DFT results

According to DFT-r2SCAN, an extra Ag atom in amorphous HfSiO4 (charge +1, mean over cells' lowest sites) (remark: this method missed its lab check; a learned potential made the glass) has a shortest interatomic distance from Ag of 2.37 Å.
According to DFT-r2SCAN, interstitial silver at the 30° Shockley partial with an zinc core in cubic zinc monosulfide (No. 216) (Burgers vector 1/6⟨112⟩, line along ⟨110⟩, glide plane (111), core structure: glide set, unreconstructed, one defect per 15.2 Å of line) has an Ag nearest-neighbour distance at the dislocation core (q = +1) of 2.56 Å, a Loewdin partial charge of the silver atom at the dislocation core, for overall defect charge +1 of 0.54 e, a distance r from the core center, most stable site, charge state +1 of 1.7 Å and a Voronoi excess volume, before segregation, of its most favourable core site at charge +1 of 5.2 %.